{"formula": "CGe5Si4Sn2", "sg": "P3m1", "xc": "LDA", "electronic density of states near the Fermi level (within about 0.4 eV) [states/eV per atom]": 0.158}
{"formula": "NbO8Ru3", "sg": "Cmmm", "case": "-4.5% strain applied along the [100] axis", "xc": "revPBE", "electronic density of states near the Fermi level (within about 0.4 eV) [states/eV per atom]": 0.592, "energy relative to the unstrained structure [meV per atom]": 18.79, "applied uniaxial stress (σ > 0 for tension) [GPa]": -13.66}
{"formula": "Sn5Cu3O8", "sg": "P4mm", "xc": "PBEsol", "electronic density of states near the Fermi level (within about 0.4 eV) [states/eV per atom]": 0.295}
{"formula": "WMoN2", "sg": "P3m1", "case": "P3m1 order with 6% unlike pairs", "xc": "PBE", "electronic density of states near the Fermi level (within about 0.4 eV) [states/eV per atom]": 0.385, "energy difference ΔE with respect to the P3m1 arrangement having 12% dissimilar-atom pairs [meV per atom]": 3.221}
{"formula": "Ti3Fe6Sn2C", "sg": "P-3m1", "xc": "PBE", "electronic density of states near the Fermi level (within about 0.4 eV) [states/eV per atom]": 0.564}
{"formula": "CNZr2", "sg": "R-3m", "xc": "RPBE", "electronic density of states near the Fermi level (within about 0.4 eV) [states/eV per atom]": 0.257}
{"formula": "HfTi2VO8", "sg": "Pmmm", "case": "+3.6% shear strain between [010] and [001]", "xc": "PBE", "remark": "doubtful", "electronic density of states near the Fermi level (within about 0.4 eV) [states/eV per atom]": 0.246, "DOS spin polarization near EF [%]": 94.61}
{"formula": "Ni3PtSi4Ti4", "sg": "Pm", "xc": "optB86b-vdW", "electronic density of states near the Fermi level (within about 0.4 eV) [states/eV per atom]": 0.526}
{"formula": "AlB3In2N6", "sg": "P3m1", "xc": "rev-vdW-DF2", "electronic density of states near the Fermi level (within about 0.4 eV) [states/eV per atom]": 0.377}
{"formula": "1T'-TaTe2", "sg": "C2/m", "xc": "r²SCAN", "electronic density of states near the Fermi level (within about 0.4 eV) [states/eV per atom]": 0.340}
{"formula": "HfNb2VO8", "sg": "Cmmm", "case": "+0.8% uniaxial strain along [001]", "xc": "r²SCAN", "remark": "doubtful: the average over energy may be far from the value at the Fermi level itself, and can even change the other way", "electronic density of states near the Fermi level (within about 0.4 eV) [states/eV per atom]": 0.198}
{"formula": "PbSi7C4Ge4", "sg": "P3m1", "case": "at 7.5 GPa", "xc": "LDA", "electronic density of states near the Fermi level (within about 0.4 eV) [states/eV per atom]": 0.279}
{"formula": "Cr2N2NbW", "sg": "P4/nmm", "case": "(100) plane strained biaxially by +0.75%", "xc": "r²SCAN", "electronic density of states near the Fermi level (within about 0.4 eV) [states/eV per atom]": 0.387, "energy relative to the unstrained structure [meV per atom]": 2.084, "mean biaxial stress (tension positive) [GPa]": 4.078}
{"formula": "Sb", "sg": "P63/mmc", "xc": "r2SCAN+D4", "remark": "doubtful", "electronic density of states near the Fermi level (within about 0.4 eV) [states/eV per atom]": 0.449, "E − E(Pm-3m) [meV per atom]": 127.1}
{"formula": "B8BaMg", "sg": "Pmn21", "xc": "r²SCAN", "remark": "doubtful", "electronic density of states near the Fermi level (within about 0.4 eV) [states/eV per atom]": 0.045}
{"formula": "HfIr2NbO8", "sg": "C2/m", "case": "+2% strain applied along the [001] axis", "xc": "PBE", "electronic density of states near the Fermi level (within about 0.4 eV) [states/eV per atom]": 0.310, "energy relative to the unstrained structure [meV per atom]": 1.356, "applied uniaxial stress (σ > 0 for tension) [GPa]": 1.980}
{"formula": "O4TiV", "sg": "I41md", "xc": "r²SCAN", "electronic density of states near the Fermi level (within about 0.4 eV) [states/eV per atom]": 0.283, "DOS spin polarization near EF [%]": 99.64, "maximum atom-resolved spin moment [Bohr magnetons]": 1.036}
{"formula": "Ca2In", "sg": "Pnma", "case": "-1% biaxial strain in the (001) plane", "xc": "PBEsol", "electronic density of states near the Fermi level (within about 0.4 eV) [states/eV per atom]": 0.780, "energy relative to the unstrained structure [meV per atom]": 1.339, "mean biaxial stress (tension positive) [GPa]": -0.634}
{"formula": "NbW3S7Se", "sg": "Pm", "case": "+1.5% uniaxial strain along [010]", "xc": "vdW-DF2", "remark": "doubtful", "electronic density of states near the Fermi level (within about 0.4 eV) [states/eV per atom]": 0.234}
{"formula": "S4TaW", "sg": "P2/m", "xc": "LDA", "electronic density of states near the Fermi level (within about 0.4 eV) [states/eV per atom]": 0.438}
{"formula": "ordered Ta0.5Nb0.5S2", "sg": "P-3m1", "xc": "LDA", "electronic density of states near the Fermi level (within about 0.4 eV) [states/eV per atom]": 0.474}
{"formula": "hexagonal Ta5Si3", "sg": "P63/mcm", "xc": "PBEsol", "electronic density of states near the Fermi level (within about 0.4 eV) [states/eV per atom]": 0.632}
{"formula": "HfN3TiZr", "sg": "C2/m", "xc": "optB86b-vdW", "electronic density of states near the Fermi level (within about 0.4 eV) [states/eV per atom]": 0.375}
{"formula": "Ga", "sg": "Cmce", "xc": "r²SCAN", "electronic density of states near the Fermi level (within about 0.4 eV) [states/eV per atom]": 0.192}